Calculated properties

MnFe3B4 (space group Pm), -2% biaxial strain in the (001) plane by PBEsol => distance from iron to the furthest atom in its first coordination sphere 2.157 angstrom, strain component in the direction normal to (001) 2.321 %